Calculated properties

| crystal | system | theory | remark | result |
|---|---|---|---|---|
| bare AlN (10-10) surface | reaction AsH3(g) → AsH2* + H* (dissociative adsorption; AsH2 goes to the Al atom and H to the N atom) at two top atoms that face each other across a trough (bare Al and bare N), computational cell spanning 1.23 nm^2 | transition-state theory on rev-vdW-DF2//r²SCAN+rVV10 | r2SCAN+rVV10 missed its lab check on barriers | base-10 log of the elementary-step rate constant, in s⁻¹, from the adsorbed initial state at 1100 °C 12.3; base-10 log of the elementary-step rate constant, in s⁻¹, from the adsorbed initial state at 1350 °C 12.4; base-10 log of the elementary-step rate constant, in s⁻¹, from the adsorbed initial state at 1600 °C 12.5 |
| In-Ga-Zn oxide (amorphous, 1:3:2 metal atomic ratio) | O atom (bonded to 2 In and 1 Ga; to 2 In and 2 Ga without the defect; 3.58 Å from the defect) at interstitial H (charge -1; as H on metal; nearest metals Zn at 1.7 Å, Zn at 1.7 Å, Ga at 2.6 Å, Ga at 3.0 Å and Zn at 3.6 Å) | HSE06 on r²SCAN geometries | such values missed their lab check; a learned potential made the glass; usually not the lowest form at this charge; the sign means little, as η is near 1 | ¹⁷O quadrupolar coupling constant C_Q 3.92 MHz |
| C substituting for O, with H added, near the a-Al<sub>2</sub>O<sub>3</sub>/a-In<sub>3</sub>GaZn<sub>2</sub>O<sub>8</sub> interface | distance from interface 1 into the amorphous In<sub>3</sub>GaZn<sub>2</sub>O<sub>8</sub>: 2.3 Å | r²SCAN | one site in one model; one charge is only metastable; includes a wider rearrangement of the stack; its depth differs with its charge; the same calculation in HSE06 missed its lab check | E<sub>t</sub> − E<sub>v</sub> (+3/+2), a-In<sub>3</sub>GaZn<sub>2</sub>O<sub>8</sub> 3.18 eV |
| uncoated RuAl(110) substrate | ordered monolayer of the amine C8H19N (R-NH2 → RNH2*, R = octyl) | r²SCAN+rVV10 on rev-vdW-DF2 geometries | this kind of calculation missed its lab check; r2SCAN+rVV10's magnetism here may be an artefact | packing density with the lowest energy per molecule among 3.19, 3.99 and 5.32 3.19 molecules/nm² |